Simulation summary

When cleavage along the (111) plane of cubic tantalum mononitride (#225) (interlayer spacing 1.27 Å at the cut, Ta termination on one face and N on the other) is calculated with DFT-r2SCAN (remark: not checked against measurements; in r2SCAN the structure is unstable, or nearly so, even before it's strained; the slab has begun to turn into another phase), the unrelaxed cleavage energy (total for both faces) is 5.71 J m⁻² and the rigid decohesion energy per bond crossing the cleavage plane is 0.99 eV.